With kinetic Monte Carlo on the mean of r2SCAN and BEEF-vdW, we obtain for oxygen on Ir(111), after 100 L of O2 at 300 K (remark: a bulk oxide is more stable) a θO of 0.53 ML.

With HSE06 + SOC, we obtain for Sn for Si in plane 2 (site 4, with 2 Ti and 4 Si as neighbours) at a contact of amorphous Ti0.50Si0.50 on Si, sample 9 a bulk-to-site segregation energy of -0.573 eV and an electron SBH shift of 0.189 eV.

With PET-MAD (a learned potential), we obtain for B migration along Si³⁺-O-Si⁴⁺ at the Si(111)/SiO2 interface (model A, across site 40, Si-O-Si angle 159°) a reaction energy of the hop of 0.131 eV and a migration barrier of 1.15 eV.

With PET-MAD (a learned potential, unrelaxed), we obtain for P substituting for Si on the film side of the interface between Si and amorphous Ti0.50Si0.50 (sample 7, site 6, coordinated by 8 Ti and 2 Si) a bulk-to-site segregation energy of -0.424 eV.

Calculations on the Al hop at the Si(110)-SiO2 interface (model A, entry 61, path Si1+ → Si1+ → O, Si-Si = 2.31 Å, Si-O-Si = 150 deg) with PET-MAD (a learned potential) yield a form. energy w.r.t. the atom in c-Si of 1.65 eV and a migration barrier of 0.223 eV.

Calculations on the O/Al(1 ML)/Mo/Al(111) system subjected to -1% strain with PET-MAD (a learned potential) yield an O chemisorption energy at 1/4 ML of -5.43 eV, an oxygen adsorption energy for the coverage step from 1/4 to 1/2 ML of -5.35 eV, an O adsorption energy (θ = 1/2 → 1 ML) of -6.27 eV and an O–surface stretching frequency at 1/4 ML of 382 cm-1.

Calculations on H3Si-PH2 bond activation by insertion of GaCl with OrbMol (a learned potential, on PBE0 structures) yield a dissociation energy of the complex back to reactants of 17.26 kJ/mol and an overall reaction energy of -33.94 kJ/mol.

Calculations on a (11-24) GB in Ru with LDA (CP2K, on a learned potential's structure) yield a resistance-area product of 0.714 fΩ m².

Calculations on O on 2 ML Ir/Pt(111) under +3% strain with PET-MAD (a learned potential) yield an O chemisorption energy at 1/4 ML of -3.19 eV, an oxygen adsorption energy for the coverage step from 1/4 to 1/2 ML of -2.43 eV, an O adsorption energy (θ = 1/2 → 1 ML) of -1.82 eV and an O–surface stretching frequency at 1/4 ML of 380 cm-1.

Calculations on O2 on (0001)-oriented rhenium strained by -3%, with an oxygen adlayer of 3/4 monolayer with PET-MAD (a learned potential) yield an activation energy for O2 dissociation of 0.00 eV and a dissociative ΔE_ads of O2 of -7.27 eV.

With PET-MAD (a learned potential), we obtain for a Σ5(310) Mo grain boundary with C at interstitial sites 1 and 3 a mean segregation energy ΔE_seg per point defect of -1.22 eV, a grain boundary formation energy of -0.849 J m-2 and a GB expansion eGB of 0.715 angstrom.

With PET-MAD (a learned potential, unrelaxed), we obtain for Ga substituting for Si in plane 3 (site 1, 4 Si neighbors) at the a-Co0.50Si0.50/Si interface, sample 4 a bulk-to-site segregation energy of 0.229 eV.